DFT results

TiMo2 (Fmmm), (010) surface, 6.9 Å film by r2SCAN meta-GGA (remark: doubtful: it includes the strain energy of another functional's geometry) => surface formation energy 2.7 J m-2